Simulation summary

- gas-phase dissociative electron attachment e⁻ + HfCl4(PMe3) → HfCl3(PMe3)⁻ + Cl: B2GP-PLYP-D3(BJ)//ωB97X-D3(BJ) (remark: not checked against measurements; a ground state's spin is unsure) thermochemical onset at 0 K 4.45 eV
- the gas-phase dissociative ionization e⁻ + BMe(NEtMe) → BMe⁺ + NEtMe + 2 e⁻: r²SCAN-D4//ωB97X-D3(BJ) (remark: not checked against measurements) thermochemical onset at 0 K 12.65 eV
- gas-phase dissociative electron attachment e⁻ + Hthd → thd⁻ + H, parent molecule: 2,2,6,6-tetramethyl-3,5-heptanedione (enol), thd: the neutral radical of the 2,2,6,6-tetramethyl-3,5-heptanedionato ligand: ωB97M-V//ωB97X-D3(BJ) (remark: not checked against measurements) thermochemical onset at 0 K 1.35 eV
- the gas-phase dissociative electron attachment e⁻ + ZrMeCl → ZrMe⁻ + Cl: r²SCAN-D4//ωB97X-D3(BJ) (remark: not checked against measurements; a ground state's spin is unsure) thermochemical onset at 0 K 4.64 eV
- gas-phase ion-pair dissociation e⁻ + SiOBr → SiO⁺ + Br⁻ + e⁻: B2GP-PLYP-D3(BJ)//ωB97X-D3(BJ) (remark: not checked against measurements) thermochemical onset at 0 K 9.59 eV
- gas-phase dissociative ionization e⁻ + InMe2Cl → InMeCl + CH3⁺ + 2 e⁻: B2GP-PLYP-D3(BJ)//ωB97X-D3(BJ) (remark: not checked against measurements) thermochemical onset at 0 K 12.36 eV
- gas-phase dissociative ionization e⁻ + SbH2Ph → SbHPh + H⁺ + 2 e⁻: ωB97M-V//ωB97X-D3(BJ) (remark: not checked against measurements) thermochemical onset at 0 K 16.16 eV
- NH2⁻ + InH fragmentation channel in DEA to gaseous InH(NH2): ωB97M-V//ωB97X-D3(BJ) (remark: not checked against measurements) thermochemical onset at 0 K 0.98 eV
- gas-phase ion-pair formation e⁻ + AlCl(NHtBu) → Al(NHtBu)⁺ + Cl⁻ + e⁻: r²SCAN-D4//ωB97X-D3(BJ) (remark: not checked against measurements) thermochemical onset at 0 K 7.61 eV
- dissociative attachment (e + GeH → Ge + H⁻, gas phase): r²SCAN-D4//ωB97X-D3(BJ) (remark: not checked against measurements; an atom's spin-orbit lowering may be too small) thermochemical onset at 0 K 2.13 eV
- the gas-phase dissociative electron attachment e⁻ + ScCl2Br → ScClBr⁻ + Cl: r²SCAN-D4//ωB97X-D3(BJ) (remark: not checked against measurements) thermochemical onset at 0 K 3.77 eV
- dissociative electron capture by gaseous MoH2Cl4 to give MoHCl4 + H⁻: r²SCAN-D4//ωB97X-D3(BJ) (remark: not checked against measurements; the neutral has a lower form) thermochemical onset at 0 K 0.85 eV
- gas-phase dissociative electron attachment e⁻ + ReO2Me → Re(O)Me + O⁻: ωB97M-V//ωB97X-D3(BJ) (remark: not checked against measurements) thermochemical onset at 0 K 5.22 eV
- reaction GaCl2(PH3)(g) + e⁻ → GaCl2⁻(g) + PH3⁺(g) + e⁻: r²SCAN-D4//ωB97X-D3(BJ) (remark: not checked against measurements) thermochemical onset at 0 K 7.25 eV
- the gas-phase dissociative electron attachment e⁻ + SnH3Ph → SnH2Ph⁻ + H: PBE0-D3(BJ)//ωB97X-D3(BJ) (remark: not checked against measurements) thermochemical onset at 0 K 1.12 eV
- the gas-phase dissociative electron attachment e⁻ + Mo(CO)(NO) → Mo(CO) + NO⁻: ωB97M-V//ωB97X-D3(BJ) (remark: not checked against measurements; unsure, as CCSD(T) disagrees; a ground state's spin is unsure) thermochemical onset at 0 K 2.45 eV
- the gas-phase dissociative electron attachment e⁻ + CuCl(CNMe) → CuCl⁻ + CNMe, CNMe: methyl isocyanide: ωB97M-V//ωB97X-D3(BJ) (remark: not checked against measurements) thermochemical onset at 0 K 0.85 eV
- the gas-phase dissociative ionization e⁻ + WCp(CO)(NO) → WCp(CO) + NO⁺ + 2 e⁻: ωB97M-V//ωB97X-D3(BJ) (remark: not checked against measurements; far from the other functionals; a ground state's spin is unsure) thermochemical onset at 0 K 12.94 eV
- reaction GeH3(SH)(g) + e⁻ → GeH3⁺(g) + SH(g) + 2e⁻: r²SCAN-D4//ωB97X-D3(BJ) (remark: not checked against measurements) thermochemical onset at 0 K 11.35 eV
- the gas-phase ion-pair formation e⁻ + HfOBr2 → HfOBr⁺ + Br⁻ + e⁻: r²SCAN-D4//ωB97X-D3(BJ) (remark: not checked against measurements) thermochemical onset at 0 K 8.65 eV
- gas-phase ion-pair formation e⁻ + Zn(tBu)2 → Zn(tBu)⁻ + tBu⁺ + e⁻: B2GP-PLYP-D3(BJ)//ωB97X-D3(BJ) (remark: not checked against measurements) thermochemical onset at 0 K 8.24 eV
- gas-phase dissociative ionization e⁻ + BH2Me → BHMe + H⁺ + 2 e⁻: r²SCAN-D4//ωB97X-D3(BJ) (remark: not checked against measurements) thermochemical onset at 0 K 17.83 eV
- the gas-phase dissociative electron attachment e⁻ + GaMe(nBu) → GaMe + nBu⁻: B2GP-PLYP-D3(BJ)//ωB97X-D3(BJ) (remark: not checked against measurements) thermochemical onset at 0 K 1.36 eV
- dissociative electron capture by gaseous MoCl4(NH2) to give MoCl3(NH2) + Cl⁻: B2GP-PLYP-D3(BJ)//ωB97X-D3(BJ) (remark: not checked against measurements) thermochemical onset at 0 K -0.87 eV
- the gas-phase dissociative electron attachment e⁻ + c-C5F8 → C5F7⁻ (SMILES F[C]1C(F)=C(F)C(F)(F)C1(F)F) + F, parent molecule: octafluorocyclopentene: r²SCAN-D4//ωB97X-D3(BJ) (remark: not checked against measurements) thermochemical onset at 0 K 2.15 eV
- gas-phase ion-pair formation e⁻ + In(MeCp)Me2 → In(MeCp)Me⁺ + CH3⁻ + e⁻: r²SCAN-D4//ωB97X-D3(BJ) (remark: not checked against measurements) thermochemical onset at 0 K 8.23 eV
- the gas-phase dissociative ionization e⁻ + AsO2F → AsO2⁺ + F + 2 e⁻: B2GP-PLYP-D3(BJ)//ωB97X-D3(BJ) (remark: not checked against measurements) thermochemical onset at 0 K 14.53 eV
- gas-phase ion-pair dissociation e⁻ + TaO2 → TaO⁺ + O⁻ + e⁻: PBE0-D3(BJ)//ωB97X-D3(BJ) (remark: not checked against measurements) thermochemical onset at 0 K 13.23 eV
- the gas-phase dissociative ionization e⁻ + SiHBr2I → SiHBr2 + I⁺ + 2 e⁻: r²SCAN-D4//ωB97X-D3(BJ) (remark: not checked against measurements) thermochemical onset at 0 K 13.33 eV
- the gas-phase dissociative electron attachment e⁻ + triazole → C2H2N3⁻ (SMILES C1=NC=N[N]1) + H, parent molecule: 1,2,4-triazole: B2GP-PLYP-D3(BJ)//ωB97X-D3(BJ) (remark: not checked against measurements) thermochemical onset at 0 K 1.23 eV
- gas-phase dissociative ionization e⁻ + Si(NMe2)(OMe) → Si(NMe2) + OCH3⁺ (rearranged) + 2 e⁻: ωB97M-V//ωB97X-D3(BJ) (remark: not checked against measurements) thermochemical onset at 0 K 11.78 eV
- the gas-phase dissociative ionization e⁻ + HfCl(NH3) → Hf(NH3)⁺ + Cl + 2 e⁻: ωB97M-V//ωB97X-D3(BJ) (remark: not checked against measurements) thermochemical onset at 0 K 10.81 eV